First-principles data

monoclinic HfO2 (P21/c), interstitial N, charge 0, spin 1/2, about C1 symmetry, nucleus: O with 3 Hf at 2.04 to 2.16 Å, 2.5 Å from the atom with the most spin; PBEsol on HSE06 geometries; ¹⁷O hyperfine coupling (Axx + Ayy + Azz)/3 -11.7 MHz; ¹⁷O axial hyperfine parameter b with A∥ = a + 2b -10.8 MHz; electric quadrupole interaction constant eQV_zz/h of O-17 0.55 MHz; site spin magnetisation (Voronoi-cell integration) 0.066 electrons
alpha-quartz SiO2 (P3221, No. 154), nearest-neighbor B_Si–Cu_i pair, charge +1, spin 1/2, about C1 symmetry, nucleus: O with 2 Si at 1.65 to 1.66 Å, 2.44 Å from the atom with the most spin; DFT-HSE06; ¹⁷O hyperfine coupling (Axx + Ayy + Azz)/3 -21.0 MHz; ¹⁷O axial hyperfine parameter b with A∥ = a + 2b -6.10 MHz; electric quadrupole interaction constant eQV_zz/h of O-17 -4.95 MHz; ηQ 0.74; site spin magnetisation (Voronoi-cell integration) 0.031 electrons; l = 0 projected spin population in the atom's PAW sphere 0.003 electrons
corundum (Al2O3), Fe_Al center, charge 0, spin 5/2, about C3 symmetry, nucleus: O with 3 Al at 1.84 to 1.97 Å and 1 Fe at 1.92 Å, 1.92 Å from the atom with the most spin, mean of 3 alike; r²SCAN on HSE06 geometries (remark: in a test radical the isotropic part was over 25% off the all-electron value); ¹⁷O hyperfine coupling (Axx + Ayy + Azz)/3 -13.5 MHz; ¹⁷O axial hyperfine parameter b with A∥ = a + 2b -2.68 MHz
ordered Hf0.5Zr0.5O2 (Pc, No. 7), nearest-neighbor Al_Hf–v_O pair, polar orthorhombic phase, Hf and Zr in alternate (001) planes, charge 0, spin 1/2, on the O site with 2 Hf and 2 Zr at a mean 2.19 Å, about C1 symmetry, nucleus: O with 1 Al at 2.01 Å, 2 Zr at 2.19 to 2.46 Å and 1 Hf at 2.21 Å, 2.21 Å from the atom with the most spin; DD-PBE0 on HSE06 geometries; ¹⁷O hyperfine coupling (Axx + Ayy + Azz)/3 -8.05 MHz; ¹⁷O axial hyperfine parameter b with A∥ = a + 2b -2.15 MHz; electric quadrupole interaction constant eQV_zz/h of O-17 -1.24 MHz; site spin magnetisation (Voronoi-cell integration) 0.035 electrons
beta-Ga2O3 (C2/m, No. 12), C_i center, charge +3, spin 1/2, about Cs symmetry, nucleus: O with 1 C at 1.35 Å and 1 Ga at 1.96 Å, 1.35 Å from the atom with the most spin; r²SCAN on HSE06 geometries (remark: this charge is never the stable one; in a test radical the isotropic part was over 25% off the all-electron value); ¹⁷O hyperfine coupling (Axx + Ayy + Azz)/3 -58.5 MHz; ¹⁷O axial hyperfine parameter b with A∥ = a + 2b -11.3 MHz
ZnO, Ru_Zn center, charge +1, spin 5/2, about C3v symmetry, nucleus: O with 3 Zn at 2.02 Å and 1 Ru at 2.05 Å, 2.05 Å from the atom with the most spin, mean of 4 alike; PBEsol on HSE06 geometries; ¹⁷O hyperfine coupling (Axx + Ayy + Azz)/3 -13.7 MHz; ¹⁷O axial hyperfine parameter b with A∥ = a + 2b -1.72 MHz; electric quadrupole interaction constant eQV_zz/h of O-17 -0.11 MHz; site spin magnetisation (Voronoi-cell integration) 0.297 electrons
monoclinic ZrO2, Fe_Zr center, charge +1, spin 5/2, about C1 symmetry, nucleus: O with 1 Fe at 2.22 Å and 2 Zr at 2.25 to 2.28 Å, 2.22 Å from the atom with the most spin; PBEsol on HSE06 geometries (remark: not a gapped ground state in this method); ¹⁷O hyperfine coupling (Axx + Ayy + Azz)/3 -14.7 MHz; ¹⁷O axial hyperfine parameter b with A∥ = a + 2b -17.1 MHz; electric quadrupole interaction constant eQV_zz/h of O-17 -9.54 MHz; site spin magnetisation (Voronoi-cell integration) 0.756 electrons